Calculated properties

Q: What does r2SCAN meta-GGA give for YHf3Ir2 (Pmc21)?
A: The bulk modulus is 132 GPa.